First-principles data

formula, space group, case, method, remark, substitutional energy [eV]
Ba2ScSbO6, "Fm-3m, #225", "phosphorus-for-oxygen substitution, 1 in every 24 substituted", BEEF-vdW, doubtful: it includes the strain energy of another functional's geometry, 7.37
GaS, "R-3m, #166", "iridium-for-sulfur substitution, 1 in every 14 substituted", optB86b-vdW, doubtful: it includes the strain energy of another functional's geometry, 3.89